a-In-Zn-O (cation ratio In:Zn = 2:1), In atom (bonded to 5 O and 1 H; to 5 O without the defect; 1.93 Å from the defect) at an O vacancy with one H 2.5 Å away (charge -1; as H on metal; the missing O was bonded to 4 In; the metals nearest to the vacant site are In at 1.6 Å, In at 1.9 Å, In at 2.4 Å, In at 2.6 Å and Zn at 3.6 Å); HSE06 on r2SCAN geometries (remark: such values missed their lab check, which had only other elements; a learned potential made the glass; it may ionize in a larger cell; metals trap two of the electrons, and in HSE06 such forms are almost never as stable as charge +1); quadrupole coupling C_Q of ¹¹⁵In 209 MHz
a-In-Zn-O (cation ratio In:Zn = 5:1), In atom (bonded to 5 O; 3.75 Å from the defect) at an O vacancy (charge 0; the missing O was bonded to 2 In and 1 Zn; nearest metals Zn at 1.7 Å, In at 2.1 Å, In at 2.5 Å, Zn at 2.7 Å and In at 3.0 Å); HSE06 on r2SCAN geometries (remark: such values missed their lab check, which had only other elements; a learned potential made the glass; it may ionize in a larger cell); quadrupole coupling C_Q of ¹¹⁵In 248 MHz